{"compound": "θ-aluminum(III) oxide", "method": "HSE06@PBE", "calculated max. energy gap near EF [eV]": 6.287, "calculated HOMO-LUMO gap [eV]": 6.287, "measured": "band gap = 7.4 eV (θ)"}
{"compound": "Ge2N2O", "space_group": "Cmc21", "system": "H at the O position, doped with 16.7% hydrogen", "method": "PBEsol", "calculated max. energy gap near EF [eV]": 1.479, "calculated HOMO-LUMO gap [eV]": 0.000}
{"compound": "BaI2", "space_group": "P-62m", "system": "Te substituting for I (11-fold site), 8.33% Te", "method": "PBE0", "remark": "doubtful", "calculated max. energy gap near EF [eV]": 2.151}
{"compound": "ordered Al0.5Ga0.5N", "space_group": "P-4m2", "method": "r2SCAN0", "calculated max. energy gap near EF [eV]": 5.136, "calculated HOMO-LUMO gap [eV]": 5.136}